{"formula": "monoclinic Y4BiAs2Te", "sg": "P2/m", "xc": "r2SCAN+rVV10", "mean atomic volume [Å³/atom]": 27.1}
{"formula": "Hg2Ga2Br7", "sg": "Cm", "xc": "r2SCAN+rVV10", "mean atomic volume [Å³/atom]": 31.9}
{"formula": "CeRuIn2", "sg": "Cmcm", "xc": "DFT-r2SCAN", "mean atomic volume [Å³/atom]": 22.5}
{"formula": "orthorhombic strontium nickel phosphide (SrNi5P2)", "sg": "Immm", "xc": "DFT-r2SCAN", "mean atomic volume [Å³/atom]": 13.6}
{"formula": "monoclinic Y4In intermetallic", "sg": "C2/m", "xc": "DFT-r2SCAN", "mean atomic volume [Å³/atom]": 30.0}
{"formula": "CaAuGa3", "sg": "Cmcm", "xc": "DFT-r2SCAN", "mean atomic volume [Å³/atom]": 19.8}
{"formula": "tetragonal europium dysprosium niobium oxide (Eu2DyNbO6)", "sg": "I4/m", "xc": "DFT-r2SCAN", "mean atomic volume [Å³/atom]": 14.0}
{"formula": "cubic Ir7Al intermetallic", "sg": "Fm-3m", "xc": "DFT-r2SCAN", "mean atomic volume [Å³/atom]": 14.1}
{"formula": "rhombohedral BaNiPdGa intermetallic", "sg": "R3m", "xc": "DFT-r2SCAN", "mean atomic volume [Å³/atom]": 22.4}
{"formula": "rhombohedral SrCa2Ni9 intermetallic", "sg": "R-3m", "xc": "DFT-r2SCAN", "mean atomic volume [Å³/atom]": 14.6}
{"formula": "monoclinic copper nickel rhodium oxide (Cu3Ni2RhO6)", "sg": "C2/m", "xc": "r2SCAN+U", "mean atomic volume [Å³/atom]": 11.1}
{"formula": "Sr6Au2NS", "sg": "P21/c", "xc": "r2SCAN+rVV10", "mean atomic volume [Å³/atom]": 30.0}
{"formula": "monoclinic C12H7CeN2O7", "sg": "Cc", "xc": "r2SCAN+rVV10", "mean atomic volume [Å³/atom]": 10.0}
{"formula": "orthorhombic ZrWAl intermetallic", "sg": "Imma", "xc": "DFT-r2SCAN", "mean atomic volume [Å³/atom]": 18.0}
{"formula": "monoclinic Na2DySbTe4", "sg": "P2/m", "xc": "r2SCAN+rVV10", "mean atomic volume [Å³/atom]": 31.1}
{"formula": "TiCrFeGa", "sg": "F-43m", "xc": "DFT-r2SCAN", "mean atomic volume [Å³/atom]": 13.2}